DFT results

With r2SCAN, we obtain for Y2Fe2Ga2C in C2/m a calculated density of 6.21 g/cm^3, an E_hull (compound itself excluded from the hull) of 21 meV atom⁻¹, a cohesive energy of 4.87 eV atom⁻¹ and a total density of states (TDOS) at EF of 0.56 per eV per atom.